Computed values

| Crystal | Space group | Case | Method | Mean atomic volume [A^3/atom] |
|---|---|---|---|---|
| W2Mo2Se3Te5 | No. 6 | -1.5% biaxial strain in the (001) plane | PBE+D3(BJ) | 22.6 |